| Formula | System | Method | Remark | Si 2p3/2 core-level binding energy (CLBE, from the surface's pre-adsorption vacuum level, aligned to one measured peak) [eV] | Silicon 2p3/2 core-electron binding energy shift (ΔCEBE) from the same level in the substrate [eV] |
|---|---|---|---|---|---|
| Si(100)-(2×1):H with H–Si–Si–H dimers | surface Si atom (bonded to H and 2 Si, and to Zn of the adsorbate; 0.1 Å above the adsorbate-free surface's top heavy atom) beside reacted ZnMe2 (split into CH3Zn (on Si) and CH3 (on Si)), adsorbed at a surface density of 0.85 × 10¹⁴ per cm² | HSE06 ΔSCF on r2SCAN+rVV10 geometries | its lab check passed, but had no case like this; other products may be lower | 103.87 | -0.04 |